PBEsol+SOC predicts that Mn3Si (Pm-3n) (on the lattice of Mo3Si) has a density of states N(E) averaged over approximately E$_F$ ± 0.2 eV of 1.915 states/eV per atom, a maximum atom-resolved spin moment of 2.538 μB and a maximum absolute site-resolved orbital moment m$_{orb}$ of 0.005 μB. Experimentally, unstrained Mn3Si (DO3, Fm-3m) has an ordered moment of 0.19 μB (for Mn, A,C site).